Task: estimate the r2SCAN+rVV10 result for AlCCl4CuO in P-1.
Answer: formation energy -1.27 eV/atom

Q: What does DFT (r2SCAN) give for O12Sb5Sc3 in I-43m?
A: The magnetic moment is 0.00 μB/atom.